Simulation summary

## RuO4/Si(111):Cl, with each top-layer Si bonded to a single Cl, molecularly adsorbed at 0.87 per nm²
r2SCAN+rVV10 results
remark: at best metastable, as a reacted form is lower in r2SCAN+rVV10
d_min(Ru_ads···Cl_surf), nonbonded: 3.89 Å
largest change in d(Ru–O) from the free to the adsorbed molecule: 0.001 Å